DFT results

Crystal	Symmetry	Case	Theory	Remark	Result
TiCoAl	I4mm	-1.5% uniaxial strain along [001], other dimensions held	HISS	-	density of electronic states g(E) within roughly 0.2 eV on either side of the Fermi level 0.521 states/eV per atom; ⟨v<sub>F</sub>⟩ 3.309 10⁵ m/s
Ti2GaN	R-3m	+2.25% shear strain between [1-100] and [0001]	WC	-	density of electronic states g(E) within roughly 0.2 eV on either side of the Fermi level 0.430 states/eV per atom; ⟨v<sub>F</sub>⟩ 3.284 10⁵ m/s
AlCuNi<sub>2</sub>	P4/mmm	-	WC	-	density of electronic states g(E) within roughly 0.2 eV on either side of the Fermi level 0.265 states/eV per atom; ⟨v<sub>F</sub>⟩ 4.275 10⁵ m/s
Heusler InPd<sub>2</sub>Gd	-	under biaxial strain of +1% in the (001) plane	HSE06	-	density of electronic states g(E) within roughly 0.2 eV on either side of the Fermi level 0.474 states/eV per atom; spin polarization ratio near the Fermi energy -6.27 %; largest local magnetic moment (spin contribution) 7.119 μB; total energy per atom referenced to zero strain 1.878 meV/atom; mean in-plane stress (negative in compression) 1.384 GPa
MgAgPdPt	Pmmm	-	HSEsol	-	density of electronic states g(E) within roughly 0.2 eV on either side of the Fermi level 0.304 states/eV per atom; ⟨v<sub>F</sub>⟩ 8.290 10⁵ m/s
Al<sub>4</sub>AgNi<sub>2</sub>Rh	P4/mmm	-	TM	-	density of electronic states g(E) within roughly 0.2 eV on either side of the Fermi level 0.450 states/eV per atom
B19 PtV	-	-	LDA	-	density of electronic states g(E) within roughly 0.2 eV on either side of the Fermi level 0.925 states/eV per atom; ⟨v<sub>F</sub>⟩ 3.415 10⁵ m/s
CaAgZn2Al	Imm2	-	r²SCAN	-	density of electronic states g(E) within roughly 0.2 eV on either side of the Fermi level 0.471 states/eV per atom; direction-averaged Drude plasma frequency 6.892 eV; ρ × λ (directional average) 9.402 10⁻¹⁶ Ω m²
TaRuAl	Cmcm	-	TM	-	density of electronic states g(E) within roughly 0.2 eV on either side of the Fermi level 0.396 states/eV per atom
Cu<sub>3</sub>AsSe<sub>4</sub>	P-43m	0.5 GPa	mBEEF	-	density of electronic states g(E) within roughly 0.2 eV on either side of the Fermi level 0.332 states/eV per atom
SbSO	I4/mmm	+2% strain applied along the [110] axis	r2SCAN+D3(BJ)-ATM+SOC	-	density of electronic states g(E) within roughly 0.2 eV on either side of the Fermi level 0.080 states/eV per atom; total energy per atom referenced to zero strain 4.212 meV/atom; axial stress under uniaxial loading (tensile positive) 3.881 GPa
D022 Ni<sub>3</sub>V	I4/mmm	-	GGA-PBEsol	doubtful: the average over energy may be far from the value at the Fermi level itself, and can even change the other way	density of electronic states g(E) within roughly 0.2 eV on either side of the Fermi level 0.661 states/eV per atom
NiPt<sub>2</sub>Fe	P4/mmm	ε = -2.25% along [001], all other strain components zero	rev-vdW-DF2	-	density of electronic states g(E) within roughly 0.2 eV on either side of the Fermi level 0.945 states/eV per atom; ⟨v<sub>F</sub>⟩ 3.084 10⁵ m/s; spin polarization ratio near the Fermi energy -55.83 %; largest local magnetic moment (spin contribution) 3.060 μB; total energy per atom referenced to zero strain 6.771 meV/atom; axial stress under uniaxial loading (tensile positive) -7.111 GPa
TiTaGaC	P-3m1	-	OFR2	-	density of electronic states g(E) within roughly 0.2 eV on either side of the Fermi level 0.294 states/eV per atom
CuCd<sub>5</sub>Pd<sub>2</sub>	Cmmm	-	r2SCAN+SOC	-	density of electronic states g(E) within roughly 0.2 eV on either side of the Fermi level 0.301 states/eV per atom
Mo<sub>2</sub>TaN	C2/m	-	vdW-DF3-opt1	-	density of electronic states g(E) within roughly 0.2 eV on either side of the Fermi level 0.562 states/eV per atom; ⟨v<sub>F</sub>⟩ 4.797 10⁵ m/s